According to vdW-DF-C09, HfZrTi2Si4 (space group Pmmm) (at 6 GPa) has a DOS within ~0.2 eV of EF of 0.490 states/eV per atom.